{"compound": "amorphous InGaZnO_x (In/Ga/Zn molar ratio 1/1/2)", "system": "O atom (bonded to 3 In and 1 Zn at 1.96 to 2.52 Å), pristine, quenched model 5", "method": "HSE06 on r²SCAN geometries", "remark": "such values missed their lab check; a learned potential made the glass", "oxygen-17 quadrupolar coupling C_Q [MHz]": -2.04}
{"compound": "low-density amorphous InGaZnO₄ (5.53 g/cm³)", "system": "O atom (bonded to 2 Ga and 1 Zn; 3.28 Å from the defect) at interstitial H (charge -1; as H on metal; nearest metals Zn at 1.6 Å, Zn at 1.7 Å, Zn at 2.5 Å, Zn at 2.9 Å and Zn at 3.1 Å)", "method": "HSE06 on r²SCAN geometries", "remark": "such values missed their lab check; a learned potential made the glass; usually not the lowest form at this charge; includes a lasting rearrangement of the glass", "oxygen-17 quadrupolar coupling C_Q [MHz]": 5.06}
{"compound": "a-InZnO (In:Zn = 1:1)", "system": "O atom (neighbours Zn at 1.92 Å (which has 4 O), In at 2.18 Å (6 O), In at 2.23 Å (5 O), In at 2.38 Å (3 O); 3.76 Å from the defect) at an O vacancy (charge 0; the missing O was bonded to 2 In and 1 Zn; nearest metals In at 1.7 Å, Zn at 2.0 Å, In at 2.2 Å, In at 3.1 Å and Zn at 3.8 Å)", "method": "HSE06 on r²SCAN geometries", "remark": "such values missed their lab check; a learned potential made the glass", "oxygen-17 quadrupolar coupling C_Q [MHz]": -1.54, "quadrupolar asymmetry parameter η_Q": 0.08}
{"compound": "amorphous InGaZnO_x (In/Ga/Zn molar ratio 4/1/1)", "system": "O atom (bonded to 3 In at 2.00 to 2.19 Å), pristine, quenched model 3", "method": "LAK on r²SCAN geometries", "remark": "such values missed their lab check; a learned potential made the glass", "oxygen-17 quadrupolar coupling C_Q [MHz]": 4.37}